Computed values

r²SCAN run on Ba₃SrSb₂O₉ (P3̄m1, #164) finished: dNN(Sb–O) = 1.93 angstrom, dNN(Sr–O) = 2.35 angstrom, dNN(Ba–O) = 2.91 angstrom